r²SCAN on HSE06 geometries gives the indium–niobium complex (In_Hf–Nb_Hf) in monoclinic hafnium oxide (P2_1/c) (charge -1, spin 1/2, about C1 symmetry, nucleus: Hf with 7 O at 2.03 to 2.25 Å, 3.42 Å from the atom with the most spin) a Voronoi spin population of the atom of 0.009 electrons.
r²SCAN on HSE06 geometries gives the germanium–vacancy complex (Ge_Al–Va_N) in wurtzite aluminum nitride (P6_3mc) (charge -1, spin 1/2, about Cs symmetry, nucleus: Al with 4 N at 1.89 to 1.90 Å, 3.27 Å from the atom with the most spin, mean of 2 alike) (remark: this charge is never the stable one) a Voronoi spin population of the atom of 0.007 electrons.
HSE06 predicts that ruthenium at the zirconium position in monoclinic zirconia (P2_1/c) (charge 0, spin 1, about C1 symmetry, nucleus: Zr with 7 O at 2.06 to 2.30 Å, 3.34 Å from the atom with the most spin) has a Voronoi spin population of the atom of 0.002 electrons, a s-orbital spin population in the atom's PAW sphere of 0.002 electrons, a net p-electron spin within the atom's projector augmented-wave sphere of 0.001 electrons and an atomic d spin population ρ_d (PAW sphere) of 0.001 electrons.
PBEsol on HSE06 geometries predicts that Au on Ge's site in rutile GeO2 (P42/mnm) (charge -1, spin 1, about D2h symmetry, nucleus: Au with 6 O at 2.07 to 2.08 Å, part of the defect and with the most spin) has a Voronoi spin population of the atom of 0.906 electrons.
PBEsol on HSE06 geometries predicts that the fluorine–vacancy complex (F_O–Va_O) in A-lanthanum oxide (charge -2, spin 3/2, on the O site with 6 La at a mean 2.73 Å and the O site with 4 La at a mean 2.39 Å, about Cs symmetry, nucleus: La with 6 O at 2.40 to 3.05 Å, 3.76 Å from the atom with the most spin) (remark: the ground state is unsure) has a Voronoi spin population of the atom of 0.359 electrons.
r²SCAN on HSE06 geometries predicts that Cl on C's site next to interstitial N in 4H-SiC (P63mc) (4H polytype, charge -1, spin 1/2, on the hexagonal site of C, about Cs symmetry, nucleus: C with 4 Si at 1.88 to 1.89 Å, 3.54 Å from the atom with the most spin, mean of 2 alike) has a Voronoi spin population of the atom of 0.005 electrons.
DD-PBE0 on HSE06 geometries predicts that osmium at the aluminum position in alpha-alumina (charge +2, spin 3/2, about C3 symmetry, nucleus: Os with 6 O at 1.91 to 1.96 Å, part of the defect and with the most spin) has a Voronoi spin population of the atom of 2.115 electrons.
r²SCAN on HSE06 geometries gives the gallium–tantalum complex (Ga_Hf–Ta_Hf) in HZO (HfZrO4) (Pc) (polar orthorhombic phase, Hf and Zr in alternate (001) planes, charge -1, spin 1/2, about C1 symmetry, nucleus: Ta with 7 O at 1.98 to 2.33 Å, part of the defect and with the most spin) a Voronoi spin population of the atom of 0.646 electrons.